formula & symmetry & system & method & result \\
\hline
orthorhombic La2PtAgZn4 & Amm2, #38 & - & optB88-vdW & volume 20.2 Å3/atom \\
hexagonal LiZnP (lithium zinc phosphide) & P63mc, #186 & - & PET-OMAD-S (machine-learned potential) & Hill shear modulus 43.59 GPa; Hill-averaged Young's modulus 107.9 GPa; elastic stiffness c11 136.1 GPa; elastic stiffness c12 64.26 GPa; elastic stiffness c13 23.22 GPa; elastic stiffness c33 129.7 GPa \\
monoclinic Ir2SbAsSe2 & P21, #4 & -0.75% uniaxial strain along [001] & DFT-r2SCAN & lowest zone-center optical phonon frequency (negative if imaginary) 109.0 1/cm; direction-averaged optical dielectric constant 15.72; long-wavelength refractive index n_∞ averaged over polarisation directions 3.965 \\
trigonal Ga2BP3 & P3m1, #156 & +1.2% uniaxial strain along [0001] & PET-OMat-S (machine-learned potential) & strain-induced change in total energy 1.529 meV atom⁻¹; longitudinal stress in uniaxial tension (+) or compression (−) 2.333 GPa \\
monoclinic HfZrS3Te & Cm, #8 & - & vdW-DF-C09 & near-Fermi-level density of states (DOS, window half-width ≈ 0.2 eV) 0.099 states/eV per atom \\
tetragonal Ta4AlGe & I422, #97 & - & DFT-PBEsol & near-Fermi-level density of states (DOS, window half-width ≈ 0.4 eV) 0.620 states/eV per atom \\
cubic Hf3ZrRu4Sb4 & P-43m, #215 & - & PET-MAD-S 1.6 (machine-learned potential) & K_0 120 GPa \\
tetragonal Zn2PBr & I-42d, #122 & -1.5% uniaxial strain along [001] & r²SCAN+D3(BJ)-ATM & volume 23.0 Å3/atom \\